Simulation summary

| crystal | space group | method | longitudinal speed of sound in a polycrystal [km/s] | transverse speed of sound in a polycrystal [km/s] | elastic Debye temperature [K] |
|---|---|---|---|---|---|
| RhTiLiGe | F-43m, #216 | PET-OMAD-S (machine-learned potential) | 5.669 | 2.971 | 416.2 |
| Au2Ga2Se3S | Cm | PBEsol | 2.561 | 1.209 | 138.3 |
| PdPtSi | F-43m, #216 | PET-OMAD-S (machine-learned potential) | 4.561 | 1.846 | 251.9 |
| Zn2HgBeMg2Te6 | C2, #5 | HSE12s | 3.683 | 1.958 | 209.2 |